First-principles data

## monoclinic ZnWO4 (110)/tetragonal CuBSe2 (110) interface
r2SCAN+rVV10 results
work of separation: 0.897 J/m^2
shortest nearest-neighbour distance across the interface: 1.37 Å
interfacial dipole shift: 0.533 eV

## tetragonal CuInS2 (110)/tetragonal Si3Ge (112) [diamond structure (110)] interface
r2SCAN+rVV10 results
work of separation: 2.07 J/m^2
shortest nearest-neighbour distance across the interface: 2.23 Å
interfacial dipole shift: -0.180 eV

## trigonal BaMg2As2 (10-11)/trigonal SrMg2As2 (10-11) interface
r2SCAN+rVV10 results
work of separation: 1.26 J/m^2
shortest nearest-neighbour distance across the interface: 2.68 Å
interfacial dipole shift: -0.348 eV

## Pm-3m LuPd(100) on Fm-3m NaF(100)
r2SCAN+rVV10 results
remark: this method failed a lab check: work of separation
work of separation: 0.395 J/m^2